- orthorhombic Sc$_4$C$_2$As (Cmcm, No. 63), (001) slab, outermost layer half a layer of ScAs, subsurface Sc: r2SCAN meta-GGA outer atoms move out from slab middle (Sc) -0.08 Å, outer atoms move out from slab middle (As) -0.24 Å
- tetragonal Ga$_4$SnSb$_2$Se (I$\bar{4}$2m, No. 121), (101) slab, outermost layer half a layer of Sn, subsurface Ga: r2SCAN+rVV10 outer atoms move out from slab middle (Sn) 0.03 Å
- orthorhombic GaPO$_4$ (C222$_1$, No. 20), (001) slab, outermost layer half a layer of Ga, subsurface O: r2SCAN meta-GGA outer atoms move out from slab middle (Ga) -1.08 Å
- tetragonal SrCuTeF (P4/nmm, No. 129), (100) slab, outermost layer SrCuTeF, subsurface SrCuTeF: r2SCAN meta-GGA outer atoms move out from slab middle (Sr) -0.23 Å, outer atoms move out from slab middle (Cu) -0.57 Å, outer atoms move out from slab middle (Te) 0.26 Å, outer atoms move out from slab middle (F) -0.04 Å
- BiTaO4 (P-1), (01-1) surface, ending in O over O and TaO: r2SCAN meta-GGA outer atoms move out from slab middle (O) 0.54 Å
- CaMgPb (Pnma), (100) surface, ending in Ca over Mg: r2SCAN meta-GGA outer atoms move out from slab middle (Ca) -0.30 Å
- tetragonal PrNi$_2$Ge$_2$ (I4/mmm, No. 139), (103) slab, outermost layer Ni, subsurface Ge: r2SCAN meta-GGA outer atoms move out from slab middle (Ni) -0.44 Å
- triclinic Ni$_3$Fe$_4$(PO$_4$)$_6$ (P$\bar{1}$, No. 2), (001) slab, outermost layer half a layer of O, subsurface FeO: r2SCAN+U outer atoms move out from slab middle (O) -0.06 Å
- CNdRh3(111) slab (Pm-3m), terminated by half a plane of C, with NdRh3 beneath: r2SCAN meta-GGA outer atoms move out from slab middle (C) -0.42 Å
- Ba2Ni2Rh (R-3m), (0001) surface, ending in Ba over Ni: r2SCAN+rVV10 outer atoms move out from slab middle (Ba) -0.03 Å
- hexagonal WS$_2$ (P$\bar{6}$m2, No. 187), (0001) slab, outermost layer S, subsurface W: r2SCAN+rVV10 outer atoms move out from slab middle (S) 0.00 Å
- Ru3Si (P4/mmm), (001) surface, ending in half a plane of Si over Ru: r2SCAN meta-GGA outer atoms move out from slab middle (Si) -0.27 Å
- rhombohedral Ni$_3$Sn$_4$ (R$\bar{3}$m, No. 166), (01$\bar{1}$2) slab, outermost layer Sn, subsurface Sn: r2SCAN meta-GGA outer atoms move out from slab middle (Sn) -0.14 Å
- BaMg5Ag2 (Immm), (011) surface, ending in half a plane of Ba over Mg: r2SCAN meta-GGA outer atoms move out from slab middle (Ba) -0.23 Å
- monoclinic SnO(SO$_4$) (C2/c, No. 15), (010) slab, outermost layer 2 O, subsurface S, 2 O, O and 2 Sn: r2SCAN meta-GGA outer atoms move out from slab middle (O) -0.13 Å
- rhombohedral SrSn$_3$ (R$\bar{3}$m, No. 166), (0001) slab, outermost layer Sr, subsurface 3 Sn: r2SCAN meta-GGA outer atoms move out from slab middle (Sr) -0.53 Å